DFT results

Calculations on the initial uptake of B2H6 with no inhibitor on H-Si(100) (2×1, singly terminated dimer atoms) relative to a-SiO2 at a surface OH coverage of 4.1 nm⁻² (p_precursor = 10 Pa) with transition-state theory on r2SCAN+rVV10 (no better than guessing on published processes) (remark: this method missed its lab check on sticking probabilities; first steps on ideal surfaces, not a film's selectivity; one patch of a glass that a learned potential made; the slab has a lower form; this approach missed its lab check on selectivity; uptake on H-terminated Si may be too low) yield a log10 of the ratio of the uptake rate on H-terminated Si to that on SiO2 at 400 °C of -3.4, a log10 of the ratio of the uptake rate on H-terminated Si to that on SiO2 at 500 °C of -2.8 and a log10 of the ratio of the uptake rate on H-terminated Si to that on SiO2 at 600 °C of -2.2.